{"compound": "AlAu6Mg2", "space_group": "P42/mnm", "method": "r²SCAN", "reflectance at 450 nm [%]": 71, "reflectance at 550 nm [%]": 79, "reflectance at 633 nm [%]": 82, "reflectance at 650 nm [%]": 82}
{"compound": "AlLa4Si3", "space_group": "Pmm2", "method": "r²SCAN", "plasma frequency [eV]": 2.55, "root-mean-square Fermi velocity [×10⁵ m/s]": 3.46, "bulk resistivity × electron mean free path [×10⁻¹⁶ Ω m²]": 27.9, "ω_p,min [eV]": 1.55, "maximum plasma frequency [eV]": 3.74, "resistivity–mean free path product along the best axis [×10⁻¹⁶ Ω m²]": 13.9}